{"formula": "ZnCd3Se2Te2", "sg": "P3m1, trigonal", "xc": "PET-OMat-S (machine-learned potential)", "lowest zone-center optical phonon frequency (negative if imaginary) [cm⁻¹]": 28.23, "average κ_L at 300 K [W m-1 K-1]": 4.664, "phonon thermal conductivity perpendicular to the c-axis at 300 K [W m-1 K-1]": 4.795, "c-axis phonon thermal conductivity κ_ph at T = 300 K [W m-1 K-1]": 4.402, "κ_l,avg (300 K, no isotope scattering) [W m-1 K-1]": 4.743}
{"formula": "SnCdSr", "sg": "P63mc, hexagonal", "xc": "r²SCAN", "atomic volume [Å^3/atom]": 29.3}
{"formula": "Mo2ZrCN2", "sg": "Imm2, orthorhombic", "xc": "r2SCAN+rVV10", "atomic volume [Å^3/atom]": 11.0}
{"formula": "Ag2Sb", "sg": "Fm-3m", "xc": "PBEsol", "lowest zone-center optical phonon frequency (negative if imaginary) [cm⁻¹]": 87.60}
{"formula": "Cu2Sb-type AlMnGe", "case": "at p = 20 GPa", "lab value": "AlMnGe (Cu2Sb type, P4/nmm) at ambient pressure: saturation moment per atom = 0.567 μB", "xc": "LDA", "net magnetic moment μ [μ_B/atom]": 0.61}
{"formula": "AlAg2", "sg": "I4/mmm", "xc": "optB88-vdW", "density of states within about 0.2 eV of the Fermi energy [states/eV per atom]": 0.250, "average v_F [10⁵ m/s]": 11.16}
{"formula": "Al2Zr", "sg": "P6/mmm, hexagonal", "case": "ε = -4.5% along [1-100], all other strain components zero", "xc": "PET-MAD-S 1.6 (machine-learned potential)", "lowest zone-center optical phonon frequency (negative if imaginary) [cm⁻¹]": 135.3}
{"formula": "ZnCa3N2O", "sg": "P4/mmm, tetragonal", "xc": "r2SCANh", "computed minimum direct energy gap [eV]": 2.138}